Computed values

crystal; symmetry; system; functional; result
Al2As3Ga; C222; -; DFT-LDA; lowest zone-centre optic mode frequency (negative when imaginary) 77.80 1/cm
KGaSe2; C2/c; +1.6% biaxial strain in the (001) plane; DFT (PBEsol); "lowest zone-centre optic mode frequency (negative when imaginary) 26.14 1/cm; mean high-frequency relative permittivity 4.706; mean long-wavelength refractive index 2.169"
CaO6Sn2Sr; Imm2; -; SevenNet-0+D3(BJ) (machine-learned potential); lowest zone-centre optic mode frequency (negative when imaginary) -27.63 1/cm
tungsten; Pm-3n; (001) plane strained biaxially by -1.5%; PET-OMat-S (machine-learned potential); lowest zone-centre optic mode frequency (negative when imaginary) 102.0 1/cm
Pb5Se3SnTe3; P3m1; -; HSE06 hybrid DFT; lowest zone-centre optic mode frequency (negative when imaginary) -35.66 1/cm
CuVZn6; P4/mmm; -; r2SCAN meta-GGA; lowest zone-centre optic mode frequency (negative when imaginary) 96.82 1/cm
BCl2O3RbZn2; R32; -; SevenNet-0 (machine-learned potential); lowest zone-centre optic mode frequency (negative when imaginary) 26.07 1/cm
CoFeS2; P-4m2; -; rVV10; lowest zone-centre optic mode frequency (negative when imaginary) 223.0 1/cm
zirconium triselenide; P21/m; (001) plane strained biaxially by +3%; GFN1-xTB (tight binding); lowest zone-centre optic mode frequency (negative when imaginary) 51.41 1/cm
BaGaMgSn2; I-4m2; -; HSE06 hybrid DFT; lowest zone-centre optic mode frequency (negative when imaginary) 36.98 1/cm
AgSSeY; P21; -; PET-MAD-S 1.6 (machine-learned potential); lowest zone-centre optic mode frequency (negative when imaginary) 33.66 1/cm
SAt; P-1; -; r²SCAN+D3(BJ); lowest zone-centre optic mode frequency (negative when imaginary) 49.05 1/cm
CdZnIn4O8; R3m; -; HSE06 hybrid DFT; lowest zone-centre optic mode frequency (negative when imaginary) 82.15 1/cm
Cu2HgSnSTe3; Cm; at 4.5 GPa; r2SCAN meta-GGA; lowest zone-centre optic mode frequency (negative when imaginary) 30.32 1/cm
As3In5P2; Cm; at 3 GPa; HSE06 hybrid DFT; lowest zone-centre optic mode frequency (negative when imaginary) 50.48 1/cm
GaMnNb; I4mm; -; DFT (PBEsol); lowest zone-centre optic mode frequency (negative when imaginary) 135.2 1/cm